DFT results

When Ca2 O6 Ta1 Zr1 [R3] is calculated with r2SCAN meta-GGA, the N(E) within ~0.2 eV of E_F is 0.292 states/eV per atom.